Computed values

r2SCAN meta-GGA predicts that LaSn₂BiO₆ in R3̄, no. 148 has a formation energy per atom of -1.74 eV per atom.